DFT results

r2SCAN gives CoIn2 (Cmc21) (at 7.5 GPa) a N(E) within ~0.2 eV of EF of 0.474 states/eV per atom and an enthalpy difference with respect to the Fddd structure of 113.3 meV per atom. r2SCAN+SOC gives Ag2S3 (Immm) an enthalpy of formation of 0.26 eV per atom. PBEsol predicts that Hf2VCr2N5 (No. 160) (remark: doubtful: the cells may differ in a second way, such as a distortion that only some of them made, so their differences needn't come from the stated change) has a largest on-site spin moment of 1.857 Bohr magnetons. rSCAN gives Ca2Al2Se5 (No. 164) (remark: doubtful: it includes the strain energy of another functional's geometry) an enthalpy of formation of -1.52 eV per atom. r2SCAN0 predicts that Gd2CN2O2 (P-3m1) has a magnetic moment of 2.00 μB per atom. PET-OMat-S (machine-learned potential) predicts that Co6NbSi4 (No. 187) has a lowest zone-centre optic mode frequency (negative when imaginary) of 109.7 cm-1. PBEsol gives Cd4MgS3Te2 (No. 8) a me* of 0.11 m_e. PBEsol predicts that WMo8 (No. 139) has an elastic modulus C33 of 502.5 GPa, an elastic modulus C44 of 112.0 GPa, a Poisson's ratio (Hill) of 0.301, an aggregate compressional wave velocity VP of 6.346 km s⁻¹, a polycrystalline shear wave velocity of 3.386 km s⁻¹ and an elastic Debye temperature θD of 452.9 K. PBEsol predicts that ScMnGe (P-62m) has a magnetic moment of 0.68 μB per atom. PBEsol gives NbV3Rh12 (No. 229) a N(E) within ~0.4 eV of EF of 0.719 states/eV per atom. LAK predicts that PtF3 (platinum trifluoride) (No. 150) has a N(E) within ~0.4 eV of EF of 0.357 states/eV per atom. MS0 predicts that Cs2ScCl5 (No. 123) (remark: doubtful) has a hole effective mass (harmonic mean over directions) of 2.072 m_e. r2SCAN predicts that Sc6PtTe2 (No. 189) has a lattice constant a of 7.792 Å, a c lattice constant of 3.804 Å, a density ρ of 5.978 g/cm3 and a mean nearest-neighbor separation of 2.883 Å. r2SCAN+rVV10 gives ZnGaAlS4 (I-4) a calculated E_gap of 3.48 eV. GW (G₀W₀@r2SCAN) predicts that Ba3ZnP2O (No. 123) (external pressure of 4.5 GPa) has a calculated minimum direct energy gap of 1.111 eV. HSEsol predicts that BaSrTi2O6 (BST50) (No. 99) ((001) biaxial strain, ε = +1.6%) has a calculated E_gap of 3.12 eV. When Ba0.5Sr0.5TiO3 (alloy, Pm-3m) is measured, the optical gap is 3.96 eV (film). r2SCAN predicts that LaNi2Sb2 (No. 139) has a lowest zone-centre optic mode frequency (negative when imaginary) of -53.38 cm-1. PET-OMat-S (machine-learned potential) predicts that Sr5Se4Te (I4/m) has a G_Hill of 25.16 GPa, a Young's modulus (Voigt–Reuss–Hill average) of 62.30 GPa, an elastic modulus C11 of 82.20 GPa, an elastic modulus C12 of 21.80 GPa, an elastic modulus C13 of 15.35 GPa and an elastic modulus C33 of 87.46 GPa. SevenNet-0 (machine-learned potential) gives CaAc2O4 (No. 139) a lowest zone-centre optic mode frequency (negative when imaginary) of -61.53 cm-1. PBE0 gives RbK2Cu3P2 (No. 166) (uniaxially strained by +1.5% along [11-20]) a calculated minimum direct energy gap of 2.818 eV, a total energy per atom referenced to zero strain of 0.438 meV per atom and a uniaxial stress σ (positive in tension) of 0.379 GPa. r2SCAN predicts that Na2InAlSe4 (No. 82) has a lowest zone-centre optic mode frequency (negative when imaginary) of 56.13 cm-1. PET-MAD-S 1.6 (machine-learned potential) gives In3AuSb4 (No. 123) a bulk elastic modulus of 52 GPa. LDA (VWN) predicts that SnGe7C2 (No. 119) has a N(E) within ~0.2 eV of EF of 0.192 states/eV per atom. HSE06 gives Zr3Pt2NiSi3 (No. 156) a me* of 0.95 m_e.